GW (G₀W₀@PBEsol) run on sulphur (S) (#152), +1.5% biaxial strain in the (0001) plane finished: theoretical minimum direct energy gap = 3.450 eV
PBE0@PBE run on tin tungsten oxide (SnWO5) (#6), +5.4% shear strain between [100] and [010] (remark: doubtful: the cells may differ in a second way, such as a distortion that only some of them made, so their differences needn't come from the stated change) finished: theoretical minimum direct energy gap = 3.666 eV
rev-vdW-DF2 run on AuInSi (I4mm) finished: density of states within about 0.2 eV of the Fermi energy = 0.459 states/eV per atom, avg. Fermi velocity vF = 9.463 10⁵ m/s
WC run on In2Al2NAs3 (#6), -2.4% uniaxial strain along [100] finished: V/N = 21.4 Å³/atom
revPBE run on intermetallic YHf2Zr (#25), +3.6% uniaxial strain along [001] finished: V/N = 25.6 Å³/atom
MACE-MPA-0 (machine-learned potential) run on barium strontium zirconium oxide (Ba2SrZr3O9) (#25) finished: heat of formation = -3.37 eV/atom
r2SCAN run on aluminum orthophosphate (AlPO4) (#82), +2% biaxial strain in the (001) plane, other dimensions held (remark: without LO-TO splitting) finished: highest Γ-point phonon frequency = 1129 1/cm
revTPSS run on ordered W0.5Mo0.5Ge0.5Si1.5 (#99), -1% biaxial strain in the (001) plane finished: density of states within about 0.2 eV of the Fermi energy = 0.116 states/eV per atom
PET-OMat-S (machine-learned potential) run on RuNiGeSi (P21/m) finished: V/N = 13.7 Å³/atom
PBEsol run on layered LiTiO2 (R-3m) finished: mass per unit volume = 4.077 g/cc, average nearest-neighbor distance ⟨dNN⟩ = 2.054 angstrom, cell length a = 2.876 angstrom, c = 14.81 angstrom, average distance from the Ti site to its 6 nearest neighbors = 2.038 angstrom; vs experimental value: LiTiO2 (Fm-3m): density = 3.8 g/cm³ (powder, cubic, disordered Li and Ti)
rev-vdW-DF2 run on WCrP2Cl2 (#187), at 1.5 GPa finished: cell length a = 2.950 angstrom, c = 12.65 angstrom, mass per unit volume = 6.421 g/cc, average nearest-neighbor distance ⟨dNN⟩ = 2.436 angstrom, distance from chlorine to the closest atom in its first coordination shell = 2.521 angstrom, maximum distance from Cl to its first-shell neighbors = 2.521 angstrom
PET-OMat-S (machine-learned potential) run on TiVW2N2 (C222) finished: heat of formation = -0.60 eV/atom
GFN1-xTB (tight binding) run on GaAl5P3As3 (#8) finished: G_Hill = 33.38 GPa, VRH-averaged elastic modulus E = 85.94 GPa, Voigt-Reuss-Hill Poisson ratio ν_VRH = 0.287, empirically estimated Vickers hardness = 5.041 GPa, longitudinal acoustic velocity (polycrystalline average) = 5.797 km/s, transverse wave speed cT in a polycrystalline solid = 3.168 km/s
PET-OMat-S (machine-learned potential) run on La2NAs (#156) finished: C11 = 54.03 GPa, C12 = 49.65 GPa, C13 = 49.76 GPa, C33 = 113.6 GPa, C44 = -14.41 GPa
PET-OMAD-S (machine-learned potential) run on TiTaWMo (Cmm2), +1.6% biaxial strain in the (010) plane finished: V/N = 16.2 Å³/atom
PBE run on niobium platinum telluride (NbPtTe4) (#10) finished: density of states within about 0.2 eV of the Fermi energy = 0.647 states/eV per atom
PBE run on yttrium iron cobalt carbide (Y3Fe3Co10C2) (#191) finished: cell length a = 5.021 angstrom, c = 10.57 angstrom
PBEsol run on TiBiFe2O6 (R3), +1% biaxial strain in the (0001) plane (remark: doubtful: the average over energy may be far from the value at the Fermi level itself, and can even change the other way) finished: density of states within about 0.2 eV of the Fermi energy = 0.777 states/eV per atom
PBE+U run on PbV3O8 (Cmmm) finished: density of states within about 0.4 eV of the Fermi energy = 0.236 states/eV per atom, spin polarisation of the electronic states near the Fermi level = 77.27 %, maximum local spin moment = 1.058 Bohr magnetons
optB88-vdW run on Pd4SiGe3 (Pm) finished: V/N = 16.7 Å³/atom
r2SCAN run on titanium tungsten oxide (TiWO5) (#31) finished: maximum distance from Ti to its first-shell neighbors = 1.684 angstrom
PBEsol run on intermetallic CoNi2CuAl4 (#47), -0.75% uniaxial strain along [001] finished: maximum distance from Co to its first-shell neighbors = 2.475 angstrom
r2SCAN run on gallium tin carbide (GaSnC2) (#166), at 7.5 GPa finished: density of states within about 0.2 eV of the Fermi energy = 0.425 states/eV per atom, avg. Fermi velocity vF = 6.479 10⁵ m/s
PBEsol run on NiAs-type BaO (P63/mmc), -0.8% uniaxial strain along [1-100] (remark: doubtful) finished: average electron effective mass = 0.53 mₑ; vs experimental value: unstrained BaO (phase not stated): electron mass = 0.86 m_e (500 to 700 K, polaron, Hall mobility)
WC run on GeSSe, two-dimensional structure, on the lattice of HfSSe finished: theoretical minimum direct energy gap = 0.686 eV
PBE run on rock-salt VC (Fm-3m), +1.6% biaxial strain in the (001) plane finished: density of states within about 0.2 eV of the Fermi energy = 0.597 states/eV per atom, avg. Fermi velocity vF = 4.459 10⁵ m/s, strain energy per atom = 9.980 meV per atom, mean in-plane stress σ∥ (positive = tensile) = 10.39 GPa
LAK run on intermetallic HfCoGa5 (#123) finished: density of states within about 0.2 eV of the Fermi energy = 0.328 states/eV per atom
PBEsol run on ordered Sn0.25Ge0.25Si0.5O2 (#35), -2% biaxial strain in the (001) plane finished: V/N = 9.0 Å³/atom
r2SCAN run on Ge6SeTe5 (#8) (remark: doubtful) finished: average electron effective mass = 0.24 mₑ
PBEsol run on TiSiO4 (Cmmm), at 5 GPa finished: cell length a = 6.195 angstrom, length of lattice vector b = 6.246 angstrom, c = 2.774 angstrom, mass per unit volume = 4.330 g/cc, average nearest-neighbor distance ⟨dNN⟩ = 1.814 angstrom, average distance from the Si site to its 6 nearest neighbors = 1.798 angstrom
LDA run on LaMnPO (#129), at 4 GPa finished: total magnetic moment per atom = 0.00 μB/atom
PBEsol run on Y2SnSiO7 (Cm), on the lattice of Y2GeSiO7 finished: average electron effective mass = 0.50 mₑ